Computed values

When Zn3IrSc4 (space group P4/mmm) is calculated with r2SCAN meta-GGA, the unscreened plasma energy of free electrons is 3.61 eV, the lowest plasmon is 13.51 eV, the sunlight absorbed by an opaque piece is 47 %, the daylight through a 10 nm film is 31 %, the width of hyperbolic range is 0.00 eV and the mean interband ε2 from 800 to 2500 nm is 23.
When Ce2KCl6 (space group C2/c) is calculated with r²SCAN+U, the volume is 33.3 Å³ per atom.
When CuGa4 (space group Cmcm) is calculated with r2SCAN meta-GGA, the theoretical band gap is 0.00 eV.
We ran r²SCAN+rVV10 on Bi3Pd4MgSr2 (space group P-4m2) and found that its quadrupole coupling size (Mg) is 4.11 MHz and its highest NQR line (Mg) is 1.23 MHz.
We ran r2SCAN meta-GGA on ThNaKF6 (space group P-3) and found that its electrons per atom (filled shells, K 3p) is 6.0, its band centre from the valence band top (filled shells, K 3p) is -8.90 eV, its electrons per atom (filled shells, Th 6d) is 1.1, its band centre from the valence band top (filled shells, Th 6d) is -2.20 eV, its electrons per atom (filled shells, Th 5f) is 0.5 and its band centre from the valence band top (filled shells, Th 5f) is -1.29 eV.
We ran HSE06 hybrid DFT on ScRb2Si4O10F (space group P2_1/m) and found that its theoretical band gap is 6.86 eV.
When CuSr2PoO6 (space group I4/m) is calculated with r2SCAN meta-GGA, the magnetisation is 0.088 T.
We ran r2SCAN meta-GGA on Rb3KBe2F8 (space group P-3m1) and found that its distance to the next valence band is 0.00 eV.
When Ag2MnSnSe4 (space group Pmn21) is calculated with r²SCAN+rVV10, the formation energy is -0.42 eV per atom.
When Al2Fe3Si3O12 (space group Cc) is calculated with r²SCAN+U, the formation energy is -2.71 eV per atom. Measurements on Al2Fe3Si3O12 (almandine, Ia-3d) find a formation enthalpy of -5265.5 kJ/mol (298 K, assessed for consistency with phase equilibria).
When Ga2AuY5 (space group I4/mcm) is calculated with r2SCAN meta-GGA, the reflectance (450 nm) is 37 %, the reflectance (550 nm) is 54 %, the reflectance (633 nm) is 62 % and the reflectance (650 nm) is 62 %.
When InZnYCa (space group F-43m) is calculated with r2SCAN meta-GGA, the permittivity at 633 nm (ε1) is 5.1 and the permittivity at 633 nm (ε2) is 21.